DFT results

molybdenum phosphide (MoP) (P-6m2, No. 187), gold diffusion by exchange with a vacancy, substituting for Mo, as a complex with a vacant Mo site by r2SCAN (remark: not checked against measurements; a structure wasn't relaxed in its final electronic state) -> solute-vacancy binding energy (positive if they attract) 0.39 eV
rutile TiO2 (P42/mnm), W on Ti's site, net spin 0 μB at charge +2 and 1 μB at charge +1 by DD-r²SCAN (remark: depends on the cell's size; from an extrapolated curve; such barriers missed their lab check, and real ones can be far lower) -> classical capture barrier from the configuration-coordinate curves (electron capture at charge +2) 0.07 eV, Marcus capture barrier (electron capture at charge +2) 0.08 eV